DFT results

[PBEsol] TiAl intermetallic (space group P4/mmm), randomly placed Al atoms on Ti sites, concentration 12% on the titanium sublattice, 5.9 per 100 sites overall: root-mean-square displacement of the atoms from their lattice sites = 0.05 Å, largest principal strain against the perfect crystal at equal volume (in any cell, uncertain by up to 2 points) = 0.4 %
[PBEsol] CuAl2 intermetallic (space group I4/mcm), randomly placed Al atoms on Cu sites, concentration 36% on the copper sublattice, 11.9 per 100 sites overall: root-mean-square displacement of the atoms from their lattice sites = 0.16 Å, largest principal strain against the perfect crystal at equal volume (in any cell, uncertain by up to 2 points) = 1.0 %
[PBEsol] Pt2Al3 intermetallic (space group P-3m1), antisite disorder, LRO parameter 0.75, ordered = 1, random = 0: root-mean-square displacement of the atoms from their lattice sites = 0.32 Å, largest principal strain against the perfect crystal at equal volume (in any cell, uncertain by up to 2 points) = 0.9 %
[PBEsol] titanium silicide (TiSi2) (space group Fddd), randomly placed C atoms on Si sites, concentration 9% on the silicon sublattice, 6.2 per 100 sites overall: root-mean-square displacement of the atoms from their lattice sites = 0.22 Å, largest principal strain against the perfect crystal at equal volume (in any cell, uncertain by up to 2 points) = 1.0 %
[PBEsol] nickel silicide (NiSi) (space group Pnma), antisite disorder, LRO parameter 0.90, ordered = 1, random = 0: root-mean-square displacement of the atoms from their lattice sites = 0.16 Å, largest principal strain against the perfect crystal at equal volume (in any cell, uncertain by up to 2 points) = 1.7 %
[PBEsol] tungsten silicide (W5Si3) (space group I4/mcm), randomly placed W atoms on Si sites, concentration 17% on the silicon sublattice, 6.2 per 100 sites overall: root-mean-square displacement of the atoms from their lattice sites = 0.12 Å, largest principal strain against the perfect crystal at equal volume (in any cell, uncertain by up to 2 points) = 0.5 %
[PBEsol] iridium silicide (IrSi) (space group Pnma), randomly placed Si vacancies, concentration 12% on the silicon sublattice, 6.0 per 100 sites overall (remark: part may come from the host's own distortion; a cell changed shape, which a film might not allow): root-mean-square displacement of the atoms from their lattice sites = 0.13 Å, largest principal strain against the perfect crystal at equal volume (in any cell, uncertain by up to 2 points) = 8.2 %
[PBEsol] CoSi (space group P213), randomly placed Ge atoms on Si sites, 6.2 per 100 lattice sites, or 12% of the Si sites: root-mean-square displacement of the atoms from their lattice sites = 0.03 Å, largest principal strain against the perfect crystal at equal volume (in any cell, uncertain by up to 2 points) = 0.1 %
[PBEsol] NiAl intermetallic (space group Pm-3m), randomly placed interstitial C atoms, concentration of 2.8 per 100 lattice sites, starting from the MLIP-selected site (remark: the interstitials may not be on their most stable site; many interstitials left their starting site): root-mean-square displacement of the atoms from their lattice sites = 0.11 Å, largest principal strain against the perfect crystal at equal volume (in any cell, uncertain by up to 2 points) = 0.7 %, mean number of Al neighbors of an interstitial = 4, mean number of Ni neighbors of an interstitial = 2
[PBEsol] cobalt silicide (CoSi2) (space group Fm-3m), randomly placed Co vacancies, concentration 36% on the cobalt sublattice, 12.1 per 100 sites overall: root-mean-square displacement of the atoms from their lattice sites = 0.12 Å, largest principal strain against the perfect crystal at equal volume (in any cell, uncertain by up to 2 points) = 0.5 %
[PBEsol] Al3Nb intermetallic (space group I4/mmm), antisite disorder, D0₂₂ structure, long-range order parameter S = 0.00, with 1 for perfect order and 0 for a random alloy (remark: a cell changed shape, which a film might not allow): root-mean-square displacement of the atoms from their lattice sites = 0.12 Å, largest principal strain against the perfect crystal at equal volume (in any cell, uncertain by up to 2 points) = 8.2 %